Simulation summary

## N-substituted o-Hf0.5Zr0.5O2 (Pca2₁, polar) with N on 3.12% of anion sites and compensating vacancies on 1.56% of O sites, (111) layer strained biaxially by 0%, random alloy modelled by a single Hf16Zr16O61N2 SQS, no domain walls, long axis as 1 and polarization direction as 3, fluorite taken as the nonpolar reference
r2SCAN+rVV10 results
clamped-ion piezoelectric constant e33: 0.61 C/m²
internal-strain part of the piezoelectric constant e33: -1.78 C/m²
clamped-ion elastic constant C33: 439 GPa

## PZT 50/50 [R3m], Co_Zr center
r2SCAN results
remark: this charge state isn't settled
distance from the Co atom to its nearest neighbour, O (charge +4): 1.79 Å
displacement of the Co atom from the lattice site (charge +4): 0.21 Å
distance from the Co atom to its nearest neighbour, O (charge +1): 1.78 Å
displacement of the Co atom from the lattice site (charge +1): 0.24 Å
distance from the Co atom to its nearest neighbour, O (charge 0): 1.83 Å
displacement of the Co atom from the lattice site (charge 0): 0.25 Å

## β-Si3N4 [P63/m], C on Si's site next to Ge on Si's site, net spin 1 μB at charge +1 and 0 μB at charge 0, in a metastable form at charge 0
r2SCAN results
remark: from an extrapolated curve; such values missed their lab check
relaxation energy (charge +1, from the geometry of charge 0): 1.19 eV

## hydroxylated monoclinic HfO2(-111), with 2.3 terminal OH and 2.3 bridging OH per nm², intact adsorbed HCHO, coverage 0.76 per nm²
r2SCAN on r2SCAN+rVV10 geometries results
remark: a bond of the surface opens
shift of the vacuum level by the adsorbate (relative to the adsorbate-free surface): 0.05 eV

## aqueous Ti(OH)3-OTi(OH)3 + HF2⁻ reaction (Ti–O cleavage, TiO2 cluster model), plus 4 explicit H2O, etchant conc. 1 M, route beginning with attachment of the incoming group to the metal
ωB97M-V/SMD//B3LYP-D4 results
remark: this method missed its lab check; the metal has fewer neighbors than in many solids, so may react far more easily than its film; the metal may hold too few waters; ωB97M-V's barriers on metals are below measured ones; forms with a further bridge, which can be much lower, were left out
Gibbs energy barrier at 25 °C (largest rise from the reactants or any minimum reached first): 41.1 kJ/mol
log10 of the Eyring rate per bond in s⁻¹ (25 °C, 1 mol/L of etchant): 5.6

## H2O2 cleavage of the Ga-N bond in Ga(OH)F(H2O)-NHGa(OH)2(H2O), a cluster model of GaN, in aqueous solution, with the O-O bond of H2O2 left intact, plus 3 explicit H2O, etchant conc. 1 M, route beginning with attachment of the incoming group to the metal
B3LYP-D4/C-PCM results
remark: this method missed its lab check; the metal has fewer neighbors than in many solids, so may react far more easily than its film; the metal may hold too few waters; ωB97M-V's barriers on metals are below measured ones; forms with a further bridge, which can be much lower, were left out
Gibbs energy rise at 25 °C (between the two points that set ωB97M-V's barrier): 74.7 kJ/mol

## thermal ALD of CuAl2 on Al-terminated θ-CuAl2(001) from Cu(hfac)(cod), then Al(CH3)2Cl, then H2, doses: 10 Pa for 2 s then 100 Pa for 10 s then 100 Pa for 10 s, with 5 s purges, cod: 1,5-cyclooctadiene, hfac: hexafluoroacetylacetonate
a mean-field microkinetic model on optB88-vdW//rev-vdW-DF2 (worse than guessing on published processes) results
remark: this model missed its lab check; the precursor already loosens a ligand as it lands; the model has no sink for the precursor's carbon, so any that stays limits growth; saturation is unsure, as dense layers rebuild the surface; no growth of CuAl2, with solid C favoured; that may be false, as this functional puts deposition too far uphill; not yet steady
net Al growth per cycle (200 °C): 0.00 atoms/nm²
net Cu growth per cycle (200 °C): 0.00 atoms/nm²

## SiO2 on the polar faces of 4H-SiC, Si atom (bonded to 3 C at 2.13 to 2.18 Å and 3 Si at 2.49 to 2.56 Å; 1.2 Å from the defect's centre; 3.4 Å into the 4H-SiC from the interface at the Si face (0001) of 4H-SiC) at a C vacancy (charge -2; 3.8 Å into the 4H-SiC from the interface at the Si face (0001) of 4H-SiC) in a stack
HSE06 results
remark: one small model of the interface
intrinsic-atomic-orbital (IAO) charge of Si (ground state): 0.52 e

## dissociation of adsorbed SiH4 into adsorbed SiH3 and adsorbed H on the Si-terminated (111) surface of CoSi2 precovered with 2.7 cyclopentadienyl (Cp) per nm², A = 1.49 nm²
harmonic transition-state theory on RPBE//rev-vdW-DF2 results
remark: the barrier may be too high, as the path starts above the reactants' lowest state; the layer rearranges into a higher form than its reference, and a lower one may exist; the search may have missed a lower arrangement of the layer; the saddle is mainly another motion than the bond's breaking
log10 of the backward rate constant in s⁻¹ (300 °C, per site at unit coverages): 4.4
log10 of the reaction probability per collision from the gas (300 °C, if the layer doesn't block it): -9.1

## amorphous oxide of In and Zn in the atomic ratio 2:1, O atom (bonded to 3 In; 3.44 Å from the defect) at an O vacancy (charge 0; the missing O was bonded to 3 In; nearest metals In at 1.7 Å, In at 2.1 Å, In at 3.4 Å, In at 3.6 Å and In at 3.8 Å)
LAK on r2SCAN geometries results
remark: such values missed their lab check; a learned potential made the glass; it may ionize in a larger cell
quadrupole coupling C_Q of ¹⁷O: 4.04 MHz

## (Y, Mo) co-doped monoclinic ZrO2 (P21/c) with 6.25% Y and 3.12% Mo on the cation sites, stress-free, Zr29Y2MoO64 SQS supercell, one configuration
HSE06 results
mean static permittivity (at fixed strain): 20.2
lowest principal static permittivity (at fixed strain): 16.5
middle principal static permittivity (at fixed strain): 20.9
highest principal static permittivity (at fixed strain): 23.1

## gas-phase abstraction Rh(EtCp)(chd) + CH3 → Rh(cyclo[C(CH2CH2)CHCHCHCH])(chd) + CH4, chd: 1,3-cyclohexadiene
PW6B95-D3(BJ)//ωB97X-D3(BJ) results
remark: the same calculation in ωB97M-V missed its lab check on transition metals' reaction enthalpies
reaction enthalpy at 298 K: -20.4 kJ/mol